First-principles data

With PBEsol, we obtain for V$_2$Ti$_3$Hf$_2$N$_7$ in R3m a density of states within about 0.4 eV of the Fermi level of 0.494 states/eV per atom.
With rVV10+SOC, we obtain for MnB$_2$ in P6/mmm (uniaxial [0001] strain of +2.4%, laterally clamped) a density of states within about 0.4 eV of the Fermi level of 0.283 states/eV per atom, a largest spin moment on one atom of 2.195 μB and a largest orbital moment on one atom, in size of 0.007 μB. Experimentally, unstrained MnB2 (P6/mmm) has an ordered moment of 2.6 μB (for Mn, 77 K).
With PBEsol, we obtain for PdGe2 in Cmce (on the lattice of CoGe2) a density of states within about 0.4 eV of the Fermi level of 0.302 states/eV per atom.
With HSE06, we obtain for Fe$_8$Pt$_6$CoPd in P$\bar{1}$ (at a pressure of 15 GPa) a density of states within about 0.4 eV of the Fermi level of 0.210 states/eV per atom, a spin polarisation near the Fermi level of -22.82 % and a largest spin moment on one atom of 3.527 μB.
Calculations on Pt$_6$FeIr in P$\bar{3}$m1 (constrained to the Rh$_6$FeIr lattice) with BEEF-vdW yield a density of states within about 0.4 eV of the Fermi level of 1.236 states/eV per atom, a spin polarisation near the Fermi level of -12.47 % and a largest spin moment on one atom of 3.119 μB.
With r2SCAN+rVV10+SOC, we obtain for WCr10 in C2/m a density of states within about 0.4 eV of the Fermi level of 0.657 states/eV per atom.
Calculations on Fe5GaAl2 in P4/mmm with OFR2 yield a density of states within about 0.4 eV of the Fermi level of 1.022 states/eV per atom, a spin polarisation near the Fermi level of -36.04 % and a largest spin moment on one atom of 2.302 μB.
Calculations on SrEu$_2$Al$_6$Ge$_6$ in P$\bar{3}$1m with PBEsol yield a density of states within about 0.4 eV of the Fermi level of 1.086 states/eV per atom, a spin polarisation near the Fermi level of 87.31 % and a largest spin moment on one atom of 6.521 μB.
Calculations on VTi3S4Te4 in P3m1 with rMS-RPBEl yield a density of states within about 0.4 eV of the Fermi level of 0.508 states/eV per atom, a spin polarisation near the Fermi level of 16.72 % and a largest spin moment on one atom of 1.352 μB.
With PBEsol, we obtain for Ti$_6$Mo$_7$ in R$\bar{3}$m (constrained to the Ti$_6$Cr$_7$ lattice) a density of states within about 0.4 eV of the Fermi level of 0.819 states/eV per atom.
Calculations on WAs in Cmcm (+1.5% isotropic strain within the (001) plane) with PBEsol yield a density of states within about 0.4 eV of the Fermi level of 0.562 states/eV per atom, an energy relative to the unstrained cell of 5.886 meV/atom and a mean in-plane stress, positive in tension of 4.020 GPa.
With r2SCAN+rVV10, we obtain for Sr$_3$Fe$_2$O$_4$F$_2$ in I4/mmm a density of states within about 0.4 eV of the Fermi level of 0.267 states/eV per atom, a spin polarisation near the Fermi level of -70.52 % and a largest spin moment on one atom of 3.387 μB.
Calculations on Hg5SnSTeSe4 in No. 8 with r2SCAN yield a density of states within about 0.4 eV of the Fermi level of 0.241 states/eV per atom.
Calculations on Sc$_3$Ni$_2$Cu in P$\bar{3}$m1 (-0.8% isotropic strain within the (0001) plane) with r2SCAN yield a density of states within about 0.4 eV of the Fermi level of 0.657 states/eV per atom, an energy relative to the unstrained cell of 1.251 meV/atom and a mean in-plane stress, positive in tension of -1.533 GPa.
Calculations on Ti$_4$CoAu$_8$Al$_3$ in P4/mmm (at a pressure of 8 GPa) with HLE17 yield a density of states within about 0.4 eV of the Fermi level of 0.616 states/eV per atom, a spin polarisation near the Fermi level of -2.22 % and a largest spin moment on one atom of 1.876 μB.
With r2SCAN, we obtain for Sc$_6$Zr$_3$SO$_2$ in C2/m (+4.5% shear deformation between [001] and [010]) a density of states within about 0.4 eV of the Fermi level of 0.860 states/eV per atom, an energy relative to the unstrained cell of 5.601 meV/atom and a shear stress of 2.085 GPa.
With rev-vdW-DF2, we obtain for NbW3Se6Te2 in P-6m2 (+1.6% uniaxial strain along [1-100]) a density of states within about 0.4 eV of the Fermi level of 0.262 states/eV per atom, an energy relative to the unstrained cell of 1.496 meV/atom and a uniaxial stress, positive in tension of 1.441 GPa.
With PBEsol, we obtain for KPrCdSe$_3$ in Cmcm a density of states within about 0.4 eV of the Fermi level of 0.931 states/eV per atom, a spin polarisation near the Fermi level of 99.99 % and a largest spin moment on one atom of 2.034 μB.
With LDA, we obtain for In$_3$S$_4$ in Fd$\bar{3}$m (under uniaxial strain of +1% in the [001] direction) a density of states within about 0.4 eV of the Fermi level of 0.332 states/eV per atom.
Calculations on Co$_3$Au$_3$Sn$_2$ in Pm (uniaxial [010] strain of +2%, laterally clamped) with PBEsol yield a density of states within about 0.4 eV of the Fermi level of 1.021 states/eV per atom, a largest spin moment on one atom of 1.236 μB, an energy relative to the unstrained cell of 4.194 meV/atom and a uniaxial stress, positive in tension of 4.021 GPa.
With PBEsol, we obtain for L12 CrPd3 in Pm-3m (+0.8% biaxial strain in the (001) plane) a density of states within about 0.4 eV of the Fermi level of 1.159 states/eV per atom, a largest spin moment on one atom of 3.035 μB, an energy relative to the unstrained cell of 1.092 meV/atom and a mean in-plane stress, positive in tension of 1.529 GPa.
Calculations on NiAg in Pmma (ferromagnetic order) with LDA yield a density of states within about 0.4 eV of the Fermi level of 1.488 states/eV per atom, a spin polarisation near the Fermi level of -36.26 % and a largest spin moment on one atom of 0.286 μB.
Calculations on R-phase NiTi in P$\bar{3}$ with HSE06 yield a density of states within about 0.4 eV of the Fermi level of 0.731 states/eV per atom.
Calculations on Ti$_5$Ni$_3$Pd$_3$Al in Imm2 with r2SCAN yield a density of states within about 0.4 eV of the Fermi level of 1.038 states/eV per atom.
With r2SCAN, we obtain for GaAlNSb in Cm (Cm ordered phase, 58% dissimilar pairs) (remark: doubtful: a label or description may not fit the structure that was computed) a density of states within about 0.4 eV of the Fermi level of 0.161 states/eV per atom and an energy relative to the Pmc21 order of 25.05 meV/atom.
Calculations on YBa$_2$Ag$_3$O$_6$ in P4/mmm (at a pressure of 8 GPa) with r2SCAN-L yield a density of states within about 0.4 eV of the Fermi level of 0.107 states/eV per atom.
Calculations on C14 TiCr$_2$ in P6$_3$/mmc (at a pressure of 9 GPa) with r2SCAN+rVV10 yield a density of states within about 0.4 eV of the Fermi level of 0.638 states/eV per atom.
Calculations on Au$_2$ZnIn$_3$ in Pn$\bar{3}$m with WC yield a density of states within about 0.4 eV of the Fermi level of 0.351 states/eV per atom.
With r2SCAN+D3(BJ), we obtain for triclinic C6H12AgN2O8 in P-1 (+2.4% (001) biaxial strain, out-of-plane dimension fixed) a density of states within about 0.4 eV of the Fermi level of 0.097 states/eV per atom, an energy relative to the unstrained cell of 1.428 meV/atom and a mean in-plane stress, positive in tension of 1.010 GPa.
With N12, we obtain for C$_{12}$H$_{12}$Br$_4$CuN$_2$ in P$\bar{1}$ (at a pressure of 8 GPa) a density of states within about 0.4 eV of the Fermi level of 0.076 states/eV per atom.
With LDA, we obtain for FeNi$_2$B in Pnma a density of states within about 0.4 eV of the Fermi level of 0.814 states/eV per atom, a spin polarisation near the Fermi level of -48.00 % and a largest spin moment on one atom of 2.216 μB.
With PBEsol, we obtain for CoNi3Si4 in Pmc21 (-1.5% biaxial strain in the (001) plane) a density of states within about 0.4 eV of the Fermi level of 0.282 states/eV per atom and a mean in-plane stress, positive in tension of -4.261 GPa.